First-principles data

Within r2SCAN with HSE06 band edges, Zn on the Nb site (Zn$_{\mathrm{Nb}}$) in B-niobium(V) oxide (C2/c, no. 15) (chemical potentials referenced to the elemental phases) (remark: not checked against measurements) is found to have a formation energy with Fermi level in mid gap of 8.01 eV and a most stable charge with Fermi level in mid gap of -3 e. Vacancy-mediated migration of W in tantalum mononitride (P$\bar{6}$2m, no. 189) (at a Ta lattice site with a paired Ta vacancy, rich limits bounded by the pure elements or by spontaneously forming vacancies, no competing compounds included) was studied in RPBE on r2SCAN geometries (remark: the same calculation in r2SCAN missed its lab check; may not be converged with the cell's size; a lower path may be missing; diffusion in real samples may be far faster), where its activation energy of diffusion with equilibrium vacancies (Ta-rich) equals 5.96 eV and its activation energy of diffusion with equilibrium vacancies (N-rich) equals 3.99 eV. a ferroelectric o-phase (Pca21) ZrO$_2$ (001) layer between two grounded Ru (0001) contacts (8 cation planes thick, hcp Ru strained to fit the film, abrupt single-domain model, polarization counted from cubic fluorite, polarized from bottom to top, with one O moved from the film's outermost layer into the electrode at the bottom interface, one per 80 Å², neutral cell) was studied in RPBE on r2SCAN+rVV10 geometries (remark: the same calculation in r2SCAN+rVV10 missed its lab check; the electrode is strained by up to 5.5%), where its energy to move that O into the electrode equals 3.91 eV. Within HSE06-D3(BJ)//r2SCAN+rVV10, the reaction O-H* + SnMe(NMe2)3 → O-SnMe(NMe2)2* + HNMe2 (first ligand exchange) on hydroxylated α-Al2O3(0001), with 15.3 bridging OH per nm² (1.37 nm² cell) (remark: not checked against measurements; includes a rearrangement after desorption; other bonds change too) is found to have a desorption energy of the gaseous product of -1.02 eV.